compound; space group; case; method; remark; E_vac − E_VBM [eV]
tetragonal InAl4PSb4(100) surface; I-4; 19.2 Å slab; HSE06; -; 5.3
monoclinic AlBiSe; P2_1/m; atomically thin sheet, 2L; GAM; -; 4.2
BeAg2SnS4; I-42m; (100) surface, 13.1 Å film; HISS; -; 6.2
CsLiCdO2; P-1; (010) surface, 22.5 Å film; r2SCAN; -; 3.8
NaBeP; P-6m2; (11-20) surface, 3.7 Å film; r2SCAN; -; 3.4
In2AsBi; I-42d; (110) surface, 4.6 Å film; PBEsol+D3; -; 4.8
orthorhombic Cu2ZnO3(100) surface; Pmmn; 7.8 Å slab; vdW-DF3-opt2; -; 5.1
tetragonal ordered Cd0.25Zn0.75O(100) surface; I-42m; 11.7 Å slab; r2SCAN; -; 6.5
hexagonal CaCuSb(11-20) surface; P6_3/mmc; 6.6 Å slab; HSE06; -; 4.5
monoclinic Na2CuF4(010) surface; P2_1/c; 4.6 Å slab; PBEsol; -; 5.6
monoclinic Sb2SeTe2; P2/m; atomically thin sheet, 3L; rVV10; -; 5.1
Sc2Te3; Immm; (010) surface, 8.7 Å film; r2SCAN; -; 5.3
Cd3Zn2SeTe4; R3m; (11-20) surface, 8.8 Å film; PBEsol; -; 5.3
triclinic Ag2PdSnF8(110) surface; P-1; 3.7 Å slab; HSEsol; -; 7.9
rhombohedral RbLi2BiCl6(11-20) surface; R-3; 9.9 Å slab; HISS; doubtful: the cell's symmetry or starting geometry may have kept it from a lower structure; 8.2
orthorhombic Sc2SbBi(010) surface; Pbcm; 3.6 Å slab; PBEsol; -; 5.0
monoclinic ZrSn3S7Se; Pm; atomically thin sheet, 2L; LDA; -; 6.3
Rb2PoBr6; Fm-3m; (111) surface, 6.2 Å film; r2SCAN; -; 6.7
orthorhombic Mg2SiO4(001) surface; Fddd; 8.1 Å slab; r2SCAN; -; 7.1
pyrite-type MgTe2(110) surface; -; 9.9 Å slab; PBEsol; -; 4.9
MgCd3S3Se; P3m1; (11-20) surface, 4.1 Å film; LDA; -; 6.4
Sb2Te3; -; atomically thin sheet; r2SCAN; -; 5.1
tetragonal ordered Mg0.4Zn0.6S(100) surface; I-4m2; 5.8 Å slab; r2SCAN; -; 6.0
AlB2N2P; I-4m2; (100) surface, 5.9 Å film; LDA; doubtful: the cells may differ in a second way, such as a distortion that only some of them made, so their differences needn't come from the stated change; 5.0